Pd6AuSb (P4/mmm); r2SCAN; number of electrons in occupied 4d states per Pd atom: 9.4; DOS-weighted average of E − E_F over occupied Pd 4d states: -2.51 eV; number of electrons in occupied 5d states per Au atom: 9.7; DOS-weighted average of E − E_F over occupied Au 5d states: -4.13 eV; number of electrons in occupied 5s states per Sb atom: 1.6; DOS-weighted average of E − E_F over occupied Sb 5s states: -10.02 eV
Cu5ZrY4 (P4/mmm); r2SCAN; hyperbolic window width: 0.00 eV; interband ε_2 averaged over 800–2500 nm: 35
RhNi2Co (I4/mmm); r2SCAN; Re ε_r at 633 nm wavelength: -11; Im(ε) at 633 nm: 31
MgZn2Ga3 (Cmmm); r2SCAN; V_zz at the Mg nucleus: -0.01 ×10²¹ V/m²
VRb2S3 (C2/m); r2SCAN+rVV10 shifted to the HSE06 gap; refractive index n (λ → ∞): 2.09; electronic dielectric constant: 4.39; real refractive index (589 nm): 2.28; optical anisotropy Δn in the long-wavelength limit: 0.292; birefringence value (Δn) at λ = 589 nm: 0.462; E_onset (direct absorption, α = 1/μm): 2.17 eV
Sc2PtCuGa4 (Amm2); r2SCAN; optical reflectivity R at 450 nm: 50 %; optical reflectivity R at 550 nm: 53 %; optical reflectivity R at 633 nm: 54 %; optical reflectivity R at 650 nm: 54 %
NiPdTe6 (R-3); r2SCAN+rVV10; number of electrons in occupied 5p states per Te atom: 4.1; DOS-weighted average of E − E_F over occupied Te 5p states: -3.50 eV
Sr5LaZn6 (Cmmm); r2SCAN; wavelength of the reflectance dip: 720 nm; reflectance at the local minimum of the reflection spectrum: 60 %
ScBiSe2 (R-3m); r2SCAN+rVV10; unsigned quadrupole coupling constant (QCC) of Sc: 5.41 MHz; highest pure quadrupole resonance frequency of scandium: 1.16 MHz; V_zz at the Se nucleus: 13.9 ×10²¹ V/m²; EFG asymmetry (Se): 0.00
BaLaBi2S6 (P21/c); r2SCAN + SOC; r2SCAN E_g w/ SOC: 0.61 eV
IrNb2Te6 (C2/m); r2SCAN+rVV10; imaginary part of the interband dielectric function at 3 eV: 13; imaginary part of the interband dielectric function at 5 eV: 9.8
Ca5IrAu2 (Pbam); r2SCAN; maximum ρλ over the transport axes: 38.6 ×10⁻¹⁶ Ω m²
Ti5TaSb2 (P-4m2); r2SCAN; single-crystal elastic constant C11: 251 GPa; single-crystal elastic constant C12: 63.5 GPa; single-crystal elastic constant C13: 70.5 GPa; single-crystal elastic constant C33: 266 GPa; single-crystal elastic constant C44: 45.9 GPa; single-crystal elastic constant C66: 47.3 GPa
Pb3Zr5P (P63/mcm); r2SCAN; number of electrons in occupied 3p states per P atom: 3.6; DOS-weighted average of E − E_F over occupied P 3p states: -4.09 eV
ordered Ta0.5Nb0.5Zn (P4/mmm); r2SCAN; Fermi-level density of states: 0.41 per eV per atom
YLa5S6 (C2/m); r2SCAN; volume: 24.8 A^3/atom